Calculations on YbPdAu4 (F-43m) with MS1 yield an atomic volume of 18.4 Å3/atom.